Simulation summary

We ran PBEsol on iron monoboride (Pnma) and found that its ΔE_f is -0.4 eV atom⁻¹. In experiments on it, the formation enthalpy is -70 kJ/mol (approximate value).

We ran r2SCAN+rVV10 on PbCd2S3 (P-3m1) and found that its ΔE_f is -0.7 eV atom⁻¹.

We ran r2SCAN on Y2BiGaO7 (yttrium bismuth gallium oxide) (P-1) and found that its ΔE_f is -2.5 eV atom⁻¹.

When NiTiF8 (nickel titanium fluoride) (C2) is calculated with r2SCAN+rVV10, the ΔE_f is -2.6 eV atom⁻¹.

We ran r2SCAN on Li3Cu2Al5S10 (lithium copper aluminum sulfide) (Pna2_1) and found that its ΔE_f is -1.3 eV atom⁻¹.

When Th2Tc3CoSi4 (thorium technetium cobalt silicide) (Ibam) is calculated with r2SCAN, the ΔE_f is -0.7 eV atom⁻¹.

When intermetallic Y2Au (Pnma) is calculated with r2SCAN, the ΔE_f is -0.7 eV atom⁻¹.

We ran r2SCAN+rVV10 on Ac2MgHfS6 (actinium magnesium hafnium sulfide) (P2_1/c) and found that its ΔE_f is -2.2 eV atom⁻¹.